Simulation summary

HSE06-D3(BJ)//r2SCAN+rVV10 with a CCSD(T) cluster correction predicts that the etch step (*N)3Si(NH2) + HF(g) + NH3(g) → (*N)3SiF + NH3(g) + NH3(g) (HF replacing NH2, with NH3 as the proton's relay) on β-Si$_3$N$_4$(10$\bar{1}$0) slab capped with 4.5 NH$_2$/nm² and 4.5 NH/nm² (cell area 1.32 nm²) (remark: not checked against measurements) has a co-adsorption energy of both molecules before reaction (negative if bound) of -1.18 eV, a reaction energy (from the separated reactants to the separated products) of -0.92 eV, a reaction energy (from the separated reactants to the adsorbed products, before desorption) of -1.65 eV and a desorption energy of both gaseous products of 0.73 eV. r2SCAN + a Boltzmann size-effect model predicts that NiAs-type PtPb (single-crystalline, (11$\bar{2}$0) top surface, I ∥ [0001], specularity parameter p = 0 at all surfaces) (remark: not checked against measurements; its bulk resistivity comes from a calculation that missed its lab check) has a thin-film resistivity at 295 K (5 nm thick) of 51.1 μΩ cm, a thin-film resistivity at 295 K (10 nm thick) of 39.1 μΩ cm and a thin-film resistivity at 295 K (20 nm thick) of 32.8 μΩ cm. HSE06 on r2SCAN geometries predicts that an O atom (bonded to 1 In, 1 Ga and 1 Zn; 2.98 Å from the defect) at an O vacancy holding one H (charge -1; as H on metal; the missing O was bonded to 2 In, 1 Ga and 1 Zn; nearest metals Zn at 1.9 Å, Ga at 2.0 Å, In at 2.6 Å, In at 2.8 Å and Ga at 3.2 Å) in a-InGaZnO$_4$ at a low density of 5.53 g/cm³ (remark: such values missed their lab check; a learned potential made the glass; metals trap two of the electrons, and in HSE06 such forms are almost never as stable as charge +1) has a quadrupole coupling C_Q of ¹⁷O of 5.78 MHz. RPBE ΔSCF on r2SCAN+rVV10 geometries predicts that a C atom (bonded to 3 F and C) of intact adsorbed CF3COOH on clean (110) surface of molybdenum (adsorbate coverage of 0.89 per nm²) (remark: its lab check passed, but had no case like this) has a core-level C 1s binding energy (from the Fermi level, calibrated to one measured line) of 291.38 eV. r2SCAN-D4//ωB97X-D3(BJ) predicts that the electron-induced heterolysis Zr(OH)$_2$ → Zr(OH)⁺ + OH⁻ in the gas phase (remark: not checked against measurements; a ground state's spin is unsure) has a thermochemical threshold energy at 0 K of 9.92 eV. rev-vdW-DF2//r2SCAN+rVV10 predicts that AlMe3 adsorbed on hydroxylated anatase TiO2(001), with 4.7 terminal OH per nm² (molecularly adsorbed at 0.78 per nm²) (remark: not checked against measurements; the real surface's reconstruction is left out; at best metastable, as a reacted form is lower in r2SCAN+rVV10) has an adsorption energy (against half a free Al2Me6 molecule) of -0.72 eV. ωB97M-V//PBE0-D3(BJ) gives gaseous V(OtBu)4 a ground-state spin multiplicity of 2. TASK gives O vacancy with added H near the amorphous Al$_2$O$_3$/amorphous In$_3$GaZn$_2$O$_8$ interface (depth in a-In$_3$GaZn$_2$O$_8$ = 1.3 Å, relative to interface 1) (remark: one site in one model; one charge is only metastable; the glass itself may hold the carrier; the passivant doesn't stay bonded at the defect; includes a wider rearrangement of the stack; the same calculation in HSE06 missed its lab check) a transition level above valence band of amorphous In3GaZn2O8 (+3/+2) of 2.88 eV. scalar-relativistic PBE0 predicts that a pair of neutral Ar and Se atoms in vacuum (lowest state found, impact parameter b = 0, vs. E$_{cm}$) (remark: not checked against measurements) has a distance of closest approach (at 1000 eV) of 0.527 Å and a distance of closest approach (at 3000 eV) of 0.3533 Å. rev-vdW-DF2 predicts that an ordered monolayer of the thiol C11H24S (R-SH → RS* + ½ H2, R = undecyl) on (111) face of bare silver (1-molecule cell, 4.63 molecules/nm²) (remark: without the metal adatoms that real thiolates bind) has a number of gauche bonds in the tails of 0 per cell, a mean number of bonds to the surface of 2 per molecule and a mean bond length from the molecule's S to the surface's Ag of 2.53 Å. DFT-PBEsol gives Ge (Fd-3m) (in shear on (110) along [001], other stresses relaxed) a true shear stress (at 21% shear strain) of 9.89 GPa, a true shear stress (at 24.5% shear strain) of 10.4 GPa, a true shear stress (at 28% shear strain) of 10.2 GPa and a true shear stress (at 31.5% shear strain) of 8.80 GPa. HSE06-D3//r2SCAN+rVV10 predicts that HCOOH on alpha-cristobalite SiO$_2$(101) bearing 4.9 surface Si-CH$_3$ groups per nm² (molecularly adsorbed at 0.61 per nm²) (remark: not checked against measurements) has an adsorption energy (negative if bound) of -0.47 eV. HSE06-D3(BJ) on r2SCAN+rVV10 geometries predicts that a stack of MoSe2, WSe2 and WSe2 (bottom to top) in AbA BaB AbA stacking (sites lettered from the bottom, anions in capitals, strained to a common lattice) (remark: not checked against measurements) has an electrostatic potential step (vacuum above minus below) of 28.2 mV and an out-of-plane 2D polarization (positive upward) of 0.250 pC/m. hybrid DFT (HSE06) predicts that K substituting for Hf (K$_\text{Hf}$) in monoclinic hafnia (P2$_1$/c) (each chemical potential set to the energy per atom of the pure element) (remark: a hybrid suits this metal reservoir poorly; not checked against measurements) has a formation energy with Fermi level in mid gap of 9.32 eV, a most stable charge with Fermi level in mid gap of -3 e, a formation energy with Fermi level at valence band top (charge +1) of 12.85 eV, a formation energy with Fermi level at valence band top (charge 0) of 13.28 eV, a formation energy with Fermi level at valence band top (charge -1) of 14.54 eV and a formation energy with Fermi level at valence band top (charge -3) of 17.84 eV. rev-vdW-DF2 gives the reaction cyclo[C(CH2CH3)(O)CHCHCHCH]* → (EtCp)* + O* on Ru(0001) (remark: this method missed its lab check) an activation barrier from the adsorbed reactant of 0.12 eV. r2SCAN-D4/SMD//B3LYP-D4 with no outer waters gives the aqueous equilibrium [Ce(H2O)9]⁴⁺ + Cl⁻ ⇌ [CeCl(H2O)7]³⁺ + 2 H2O (remark: the same calculation in ωB97M-V/SMD missed its lab check; the method's mean absolute error on like measurements is 8.8 log units) a log10 of the binding constant at 25 °C of 11.7.